{"compound": "gas-phase reaction YCp2F → YCp2 + F", "method": "a collision-limit estimate on PBE0-D3(BJ)", "remark": "not checked against measurements", "log10 of the upper limit to the high-pressure-limit rate constant (s⁻¹) at 200 °C": -54.6, "log10 of the upper limit to the high-pressure-limit rate constant (s⁻¹) at 300 °C": -42.2, "log10 of the upper limit to the high-pressure-limit rate constant (s⁻¹) at 400 °C": -33.5}
{"compound": "gas-phase reaction Co(Me-amd)2 → Co(Me-amd) + Me-amd", "system": "Me-amd: N,N'-dimethylacetamidinato", "method": "a collision-limit estimate on PBE0-D3(BJ)", "remark": "not checked against measurements; a ground state's spin is unsure", "log10 of the upper limit to the high-pressure-limit rate constant (s⁻¹) at 200 °C": -24.0, "log10 of the upper limit to the high-pressure-limit rate constant (s⁻¹) at 300 °C": -16.4, "log10 of the upper limit to the high-pressure-limit rate constant (s⁻¹) at 400 °C": -11.0}
{"compound": "gas-phase reaction MgCpBr → MgCp + Br", "method": "a collision-limit estimate on PBE0-D3(BJ)", "remark": "not checked against measurements", "log10 of the upper limit to the high-pressure-limit rate constant (s⁻¹) at 200 °C": -28.3, "log10 of the upper limit to the high-pressure-limit rate constant (s⁻¹) at 300 °C": -20.5, "log10 of the upper limit to the high-pressure-limit rate constant (s⁻¹) at 400 °C": -15.0}
{"compound": "gas-phase reaction GeCl2(NH2Me) → GeCl2 + MeNH2", "method": "a collision-limit estimate on ωB97M(2)//PBE0-D3(BJ)", "remark": "not checked against measurements", "log10 of the upper limit to the high-pressure-limit rate constant (s⁻¹) at 200 °C": 6.4, "log10 of the upper limit to the high-pressure-limit rate constant (s⁻¹) at 300 °C": 8.4, "log10 of the upper limit to the high-pressure-limit rate constant (s⁻¹) at 400 °C": 9.8}
{"compound": "gas-phase reaction [Al(iPr)3]2 → 2 Al(iPr)3", "method": "a collision-limit estimate on ωB97M-V//PBE0-D3(BJ)", "remark": "not checked against measurements", "log10 of the upper limit to the high-pressure-limit rate constant (s⁻¹) at 200 °C": 12.8}
{"compound": "gas-phase reaction MnCp(CO)2(py) → MnCp(CO)(py) + CO", "system": "py: pyridine", "method": "a collision-limit estimate on r²SCAN-D4//PBE0-D3(BJ)", "remark": "not checked against measurements; a ground state's spin is unsure", "log10 of the upper limit to the high-pressure-limit rate constant (s⁻¹) at 200 °C": -2.1, "log10 of the upper limit to the high-pressure-limit rate constant (s⁻¹) at 300 °C": 1.7, "log10 of the upper limit to the high-pressure-limit rate constant (s⁻¹) at 400 °C": 4.3}
{"compound": "gas-phase reaction SEt2 → SEt + Et", "method": "a collision-limit estimate on ωB97M-V//PBE0-D3(BJ)", "remark": "not checked against measurements", "log10 of the upper limit to the high-pressure-limit rate constant (s⁻¹) at 200 °C": -13.2, "log10 of the upper limit to the high-pressure-limit rate constant (s⁻¹) at 300 °C": -7.3, "log10 of the upper limit to the high-pressure-limit rate constant (s⁻¹) at 400 °C": -3.2}
{"compound": "gas-phase reaction MoCl2(NH2)3 → MoCl2(NH2)2 + NH2", "method": "a collision-limit estimate on CCSD(T)//PBE0-D3(BJ)", "remark": "not checked against measurements", "log10 of the upper limit to the high-pressure-limit rate constant (s⁻¹) at 200 °C": -10.5, "log10 of the upper limit to the high-pressure-limit rate constant (s⁻¹) at 300 °C": -5.2, "log10 of the upper limit to the high-pressure-limit rate constant (s⁻¹) at 400 °C": -1.6}
{"compound": "gas-phase reaction MoO2Cl2(OH2) → MoO2Cl2 + H2O", "method": "a collision-limit estimate on r²SCAN-D4//PBE0-D3(BJ)", "remark": "not checked against measurements; at the collision or kT/h limit", "log10 of the upper limit to the high-pressure-limit rate constant (s⁻¹) at 200 °C": 13.0}
{"compound": "the gas-phase reaction Si(NMe2)3(dmae) → Si(NMe2)3 + dmae", "system": "dmae: 2-dimethylaminoethoxo", "method": "a collision-limit estimate on PBE0-D3(BJ)", "remark": "not checked against measurements", "log10 of the upper limit to the high-pressure-limit rate constant (s⁻¹) at 200 °C": -29.4, "log10 of the upper limit to the high-pressure-limit rate constant (s⁻¹) at 300 °C": -20.5, "log10 of the upper limit to the high-pressure-limit rate constant (s⁻¹) at 400 °C": -14.2}
{"compound": "gas-phase reaction Ti(NHMe)(NMe2)3 → Ti(NMe2)3 + NHMe", "method": "a collision-limit estimate on ωB97M(2)//PBE0-D3(BJ)", "remark": "not checked against measurements", "log10 of the upper limit to the high-pressure-limit rate constant (s⁻¹) at 200 °C": -20.8, "log10 of the upper limit to the high-pressure-limit rate constant (s⁻¹) at 300 °C": -13.9, "log10 of the upper limit to the high-pressure-limit rate constant (s⁻¹) at 400 °C": -9.0}
{"compound": "gas-phase reaction WF5(SH) → WF5 + SH", "method": "a collision-limit estimate on ωB97M-V//PBE0-D3(BJ)", "remark": "not checked against measurements", "log10 of the upper limit to the high-pressure-limit rate constant (s⁻¹) at 200 °C": -5.4, "log10 of the upper limit to the high-pressure-limit rate constant (s⁻¹) at 300 °C": -1.3, "log10 of the upper limit to the high-pressure-limit rate constant (s⁻¹) at 400 °C": 1.6}
{"compound": "gas-phase reaction [Y(NH2)3]2 → 2 Y(NH2)3", "method": "a collision-limit estimate on PBE0-D3(BJ)", "remark": "not checked against measurements", "log10 of the upper limit to the high-pressure-limit rate constant (s⁻¹) at 200 °C": -8.3, "log10 of the upper limit to the high-pressure-limit rate constant (s⁻¹) at 300 °C": -3.3, "log10 of the upper limit to the high-pressure-limit rate constant (s⁻¹) at 400 °C": 0.2}
{"compound": "the gas-phase reaction FeCpH(CO)2 → FeCp(CO)2 + H", "method": "a collision-limit estimate on r²SCAN-D4//PBE0-D3(BJ)", "remark": "not checked against measurements", "log10 of the upper limit to the high-pressure-limit rate constant (s⁻¹) at 200 °C": -12.3, "log10 of the upper limit to the high-pressure-limit rate constant (s⁻¹) at 300 °C": -7.1, "log10 of the upper limit to the high-pressure-limit rate constant (s⁻¹) at 400 °C": -3.5}
{"compound": "gas-phase reaction Si(SiMe3)4 → Si(SiMe3)3 + SiMe3", "method": "a collision-limit estimate on ωB97M-V//PBE0-D3(BJ)", "remark": "not checked against measurements", "log10 of the upper limit to the high-pressure-limit rate constant (s⁻¹) at 200 °C": -15.3, "log10 of the upper limit to the high-pressure-limit rate constant (s⁻¹) at 300 °C": -8.9, "log10 of the upper limit to the high-pressure-limit rate constant (s⁻¹) at 400 °C": -4.4}
{"compound": "the gas-phase reaction Mo(CO)5(NCMe) → Mo(CO)4(NCMe) + CO", "system": "NCMe: acetonitrile", "method": "a collision-limit estimate on PBE0-D3(BJ)", "remark": "not checked against measurements", "log10 of the upper limit to the high-pressure-limit rate constant (s⁻¹) at 200 °C": 1.2, "log10 of the upper limit to the high-pressure-limit rate constant (s⁻¹) at 300 °C": 4.3, "log10 of the upper limit to the high-pressure-limit rate constant (s⁻¹) at 400 °C": 6.5}
{"compound": "gas-phase reaction WCl5(OH) → WCl5 + OH", "method": "a collision-limit estimate on ωB97M(2)//PBE0-D3(BJ)", "remark": "not checked against measurements; spin-orbit coupling is treated only roughly", "log10 of the upper limit to the high-pressure-limit rate constant (s⁻¹) at 200 °C": -13.4, "log10 of the upper limit to the high-pressure-limit rate constant (s⁻¹) at 300 °C": -8.0, "log10 of the upper limit to the high-pressure-limit rate constant (s⁻¹) at 400 °C": -4.3}
{"compound": "gas-phase reaction B2H6 → 2 BH3", "method": "a collision-limit estimate on PBE0-D3(BJ)", "remark": "not checked against measurements", "log10 of the upper limit to the high-pressure-limit rate constant (s⁻¹) at 200 °C": -3.7, "log10 of the upper limit to the high-pressure-limit rate constant (s⁻¹) at 300 °C": 0.0, "log10 of the upper limit to the high-pressure-limit rate constant (s⁻¹) at 400 °C": 2.6}
{"compound": "gas-phase reaction Mo(C6H6)(CO)3 → Mo(CO)3 + C6H6", "method": "a collision-limit estimate on ωB97M(2)//PBE0-D3(BJ)", "remark": "not checked against measurements", "log10 of the upper limit to the high-pressure-limit rate constant (s⁻¹) at 200 °C": -13.6, "log10 of the upper limit to the high-pressure-limit rate constant (s⁻¹) at 300 °C": -8.0, "log10 of the upper limit to the high-pressure-limit rate constant (s⁻¹) at 400 °C": -4.0}
{"compound": "gas-phase reaction IrCp(CO)2 → IrCp(CO) + CO", "method": "a collision-limit estimate on CCSD(T)//PBE0-D3(BJ)", "remark": "not checked against measurements; a ground state's spin is unsure", "log10 of the upper limit to the high-pressure-limit rate constant (s⁻¹) at 200 °C": -12.7, "log10 of the upper limit to the high-pressure-limit rate constant (s⁻¹) at 300 °C": -7.2, "log10 of the upper limit to the high-pressure-limit rate constant (s⁻¹) at 400 °C": -3.4}
{"compound": "gas-phase reaction GeMe3(iBu) → GeMe3 + iBu", "method": "a collision-limit estimate on r²SCAN-D4//PBE0-D3(BJ)", "remark": "not checked against measurements", "log10 of the upper limit to the high-pressure-limit rate constant (s⁻¹) at 200 °C": -12.6, "log10 of the upper limit to the high-pressure-limit rate constant (s⁻¹) at 300 °C": -6.9, "log10 of the upper limit to the high-pressure-limit rate constant (s⁻¹) at 400 °C": -2.9}
{"compound": "the gas-phase reaction TeMe(SH) → TeMe + SH", "method": "a collision-limit estimate on ωB97M(2)//PBE0-D3(BJ)", "remark": "not checked against measurements; spin-orbit coupling is treated only roughly", "log10 of the upper limit to the high-pressure-limit rate constant (s⁻¹) at 200 °C": -7.7, "log10 of the upper limit to the high-pressure-limit rate constant (s⁻¹) at 300 °C": -3.4, "log10 of the upper limit to the high-pressure-limit rate constant (s⁻¹) at 400 °C": -0.5}
{"compound": "gas-phase reaction AlF3(NH2Me) → AlF3 + MeNH2", "method": "a collision-limit estimate on ωB97M(2)//PBE0-D3(BJ)", "remark": "not checked against measurements", "log10 of the upper limit to the high-pressure-limit rate constant (s⁻¹) at 200 °C": -2.0, "log10 of the upper limit to the high-pressure-limit rate constant (s⁻¹) at 300 °C": 1.4, "log10 of the upper limit to the high-pressure-limit rate constant (s⁻¹) at 400 °C": 3.9}
{"compound": "gas-phase reaction Sc(SH)3 → Sc(SH)2 + SH", "method": "a collision-limit estimate on ωB97M(2)//PBE0-D3(BJ)", "remark": "not checked against measurements", "log10 of the upper limit to the high-pressure-limit rate constant (s⁻¹) at 200 °C": -24.4, "log10 of the upper limit to the high-pressure-limit rate constant (s⁻¹) at 300 °C": -17.0, "log10 of the upper limit to the high-pressure-limit rate constant (s⁻¹) at 400 °C": -11.9}